Simulation summary

| Crystal | Functional | Remark | log10 of the forward rate coefficient in s⁻¹ at 200 °C | log10 of the forward rate coefficient in s⁻¹ at 300 °C | log10 of the forward rate coefficient in s⁻¹ at 400 °C | log10 kb (s⁻¹ per site, unit coverages) at 300 °C |
|---|---|---|---|---|---|---|
| cyclo[CH2CH2CHCHCH]* → CpH* + H* on Ir(100) | harmonic transition-state theory on r2SCAN+rVV10//rev-vdW-DF2 | the same calculation in rev-vdW-DF2 missed its lab check on barriers | 12.8 | 12.9 | 12.9 | 4.1 |